Calculated properties

1. LuPt2Ni (space group P4/mmm): PET-OMat-S (machine-learned potential) wavenumber of the lowest-lying optical phonon at the Brillouin zone centre (negative if imaginary) 108.3 cm^-1
2. YCrFeCoC (space group Pmmm): PET-OMat-S (machine-learned potential) isotropic shear modulus μ (Hill approximation) 71.38 GPa, modulus of elasticity (Hill average) 183.0 GPa, Poisson's ratio (Hill) 0.282, longitudinal sound velocity vl (polycrystalline) 5.770 km s⁻¹, transverse wave speed cT in a polycrystalline solid 3.181 km s⁻¹, Debye temperature from elastic constants 453.6 K
3. SrGa2P2 (space group P63/mmc): r²SCAN lattice constant a 3.908 Å, unit-cell parameter c 16.91 Å, mass density 4.293 g/cm^3, mean nearest-neighbour (NN) spacing 2.568 Å
4. NbNi (space group Pmma), uniaxial strain ∥ [001]: +2.4%: GGA-PBEsol density of states within about 0.2 eV of the Fermi energy 1.047 states/eV per atom, mean magnitude of the group velocity on the Fermi surface 3.038 10⁵ m/s, uniaxial stress (+ tensile, − compressive) 4.611 GPa
5. Hf3NbC2N2 (space group R3m), lattice parameters set to Ti3NbC2N2 values: r²SCAN density of states within about 0.2 eV of the Fermi energy 0.234 states/eV per atom
6. TiSi3O8 (space group P2/m), under biaxial strain of +1% in the (001) plane: optB88-vdW volume 8.8 Å³/atom
7. Ru3NiAl6 (space group Amm2): HSE computed electronic band gap 0.00 eV
8. WCrNi6 (space group Pmm2), uniaxial strain ∥ [010]: +2%: GGA-PBEsol first-shell Cr bond distance (max.) 2.524 Å, mean strain normal to the load axis -0.539 %
9. Pt5Al6 (space group Immm): GGA-PBEsol (remark: doubtful: the average over energy may be far from the value at the Fermi level itself, and can even change the other way) density of states within about 0.4 eV of the Fermi energy 0.312 states/eV per atom
10. Ga2Al5P4As3 (space group R3m), under biaxial strain of +1.5% in the (10-10) plane: GGA-PBEsol hole effective mass (harmonic mean over directions) 0.221 m_e, E_strain 4.594 meV/atom, avg. in-plane stress (+ = tension) 2.305 GPa
11. coesite (SiO2) (space group C2/c): HSE average electron effective mass 0.47 m_e; vs lab value: SiO2 (amorphous): electron mass = 0.5 m_e (film, tunnelling effective mass, thermally grown thin oxide, Fowler-Nordheim tunnelling)
12. CoNiAs (space group P4/nmm): r²SCAN ΔEf -0.16 eV/atom